First-principles data

Crystal; Space group; System; Method; Valence band maximum below the vacuum level [eV]
InGa4NAs4; #8; (0 1 0) surface plane, film 7.8 angstroms in thickness; DFT-r2SCAN; 5.3